Calculated properties

crystal; symmetry; experiment; method; formation enthalpy [eV per atom]
C₅H₉O₂N; P2₁/c; -; r²SCAN+rVV10; -0.39
rock-salt quicklime; Fm3̄m; formation enthalpy -634.9 kJ/mol (cubic, 298 K); DFT (r2SCAN); -3.22
antiperovskite TlCa₃N; -; -; r²SCAN+rVV10; -0.79
ordered TiGe₀.₇₅Si₀.₂₅; P2₁/m; -; DFT (r2SCAN); -0.66
LaRh3B2; P6/mmm; -; DFT (r2SCAN); -0.72
Hg5TeSe4; R3m; -; r²SCAN+rVV10; -0.21
AgPSe; Pnma; -; DFT (r2SCAN); -0.08
CuNi₂Y₂; Immm; -; DFT (PBEsol); -0.38
Sn₃BiLiTe₅; R3m; -; r²SCAN+rVV10; -0.41
Sn₂CdBeP₄; I4̄; -; hybrid DFT (HSE06); -0.20
GaZr₃C₂; P6₃/mmc; -; DFT (r2SCAN); -0.92
Zn₃Mo; Pm3̄m; -; DFT (PBEsol); -0.06